crystal, case, theory, remark, Frenkel-Kontorova shear soliton energy [eV/nm], tensile-type domain boundary energy (Frenkel-Kontorova) [eV/nm], FK-model width of a tensile domain boundary [nm]
a bilayer of α-In2Se3-type In2S3 (fourfold side down) on α-In2Se3-type In2S3 (fourfold side up) sliding from AcBbA BcCaB to AcBbA CaAbC stacking, "at -4% biaxial strain, sites lettered from the bottom, anions in capitals", DFT (LDA), "not checked against measurements; a layer's own planes slip at some shifts, so it may keep its form only by symmetry", 0.657, 1.242, 7.58